Calculated properties

PET-OMAD-S (machine-learned potential) gives a neutral Sr vacancy in Sr2Pt3InGe4 (space group P-4m2) (30-atom cell, from the pure elements) a formation energy E_f of 3.53 eV.
MACE-MPA-0 (machine-learned potential) gives a neutral Sn-on-Ge antisite (site 2 of 7) in Sn6Ge7Si3 (space group Pm) (32-atom cell, from the pure elements) a formation energy E_f of 0.02 eV.